DFT results

r²SCAN+rVV10 with HSE06 band edges gives a lithium dopant on a magnesium site (Li_{Mg}) in ordered Mg0.5Hg0.5Se (P3m1) (in the growth that favours it most) a formation energy with Fermi level in mid gap of 0.30 eV.